[MACE-MPA-0 (machine-learned potential)] orthorhombic Ga₂B₃P₅ in Imm2 (remark: without LO-TO splitting): highest phonon wavenumber at q = 0 (without LO–TO splitting) = 488 cm⁻¹
[bond-order (force field)] trigonal ordered CdSe₀.₅Te₀.₅ in P3m1, (0001) in-plane biaxial strain of +1.6%: strain-induced change in total energy = 4.164 meV per atom, average in-plane stress (σ_xx + σ_yy)/2 (tensile > 0) = 1.311 GPa
[DFT (r2SCAN)] monoclinic ZnC₂Se₂ in Pc, pressure: 8 GPa: calculated band gap E_g = 0.0 eV
[DFT (PBE)] monoclinic SnPbGa₂P₂As₂ in Cm (remark: doubtful: it includes the strain energy of another functional's geometry): ΔE_f = 0.0 eV per atom